DFT results

[r2SCAN on HSE06 geometries] beta-Si3N4 (space group P63/m), Si on N's site next to a vacancy of N, charge -1, spin 1/2, on the N site with 3 Si at a mean 1.74 Å and the N site with 3 Si at a mean 1.74 Å, about C1 symmetry, nucleus: Si with 2 N at 1.77 Å and 2 Si at 2.17 to 2.48 Å, 3.1 Å from the atom with the most spin (remark: this charge is never the stable one; the isotropic part lacks core polarization): isotropic ²⁹Si hyperfine coupling a = -174 MHz, axial ²⁹Si hyperfine coupling b (A∥ = a + 2b) = -5.06 MHz
[r2SCAN on HSE06 geometries] diamond cubic Si (space group Fd-3m), Zn on Si's site next to Zn on Si's site, charge -1, spin 1/2, about C2h symmetry, nucleus: Si with 4 Si at 2.36 Å, 3.84 Å from the atom with the most spin, mean of 4 alike (remark: probably depends on the cell's size; the isotropic part lacks core polarization): isotropic ²⁹Si hyperfine coupling a = -5.04 MHz, axial ²⁹Si hyperfine coupling b (A∥ = a + 2b) = -1.74 MHz
[PBEsol on HSE06 geometries] quartz (silica) (space group P3₂21), vacancy-H pair (V_Si–Hᵢ), charge -2, spin 1/2, about C1 symmetry, nucleus: Si with 4 O at 1.58 to 1.64 Å, 3.71 Å from the atom with the most spin (remark: the isotropic part lacks core polarization): isotropic ²⁹Si hyperfine coupling a = -16.0 MHz, axial ²⁹Si hyperfine coupling b (A∥ = a + 2b) = -2.00 MHz
[PBEsol on HSE06 geometries] 4H-silicon carbide, C-C pair (Cᵢ–Cᵢ), 4H polytype, charge +1, spin 1/2, about Cs symmetry, nucleus: Si with 5 C at 1.78 to 2.06 Å and 2 Si at 2.64 Å, 1.78 Å from the atom with the most spin (remark: the isotropic part lacks core polarization): isotropic ²⁹Si hyperfine coupling a = -74.9 MHz, axial ²⁹Si hyperfine coupling b (A∥ = a + 2b) = -13.0 MHz
[r2SCAN on HSE06 geometries] tetragonal zirconium silicate (space group I4₁/amd), N-for-O substitution, charge 0, spin 1/2, about Cs symmetry, nucleus: Si with 3 O at 1.62 Å and 1 N at 1.71 Å, 1.71 Å from the atom with the most spin (remark: the isotropic part lacks core polarization): isotropic ²⁹Si hyperfine coupling a = 35.5 MHz, axial ²⁹Si hyperfine coupling b (A∥ = a + 2b) = 0.93 MHz
[DD-PBE0 on HSE06 geometries] zinc blende SiGe (space group F4̄3m), H at an interstitial site, an ordered alloy, charge 0, spin 1/2, about C3v symmetry, nucleus: Si with 4 Ge at 2.40 to 2.41 Å, 6.11 Å from the atom with the most spin, mean of 3 alike (remark: this charge is never the stable one; probably depends on the cell's size; sensitive to the k-mesh; the isotropic part lacks core polarization): isotropic ²⁹Si hyperfine coupling a = -1.72 MHz, axial ²⁹Si hyperfine coupling b (A∥ = a + 2b) = -1.27 MHz
[DD-PBE0 on HSE06 geometries] Si2N2O (space group Cmc21), C on N's site next to C on N's site, charge +1, spin 1/2, about C1 symmetry, nucleus: Si with 1 O at 1.62 Å, 2 N at 1.71 to 1.72 Å and 1 C at 1.83 Å, 1.83 Å from the atom with the most spin (remark: this charge is never the stable one; the isotropic part lacks core polarization): isotropic ²⁹Si hyperfine coupling a = 28.4 MHz, axial ²⁹Si hyperfine coupling b (A∥ = a + 2b) = -1.20 MHz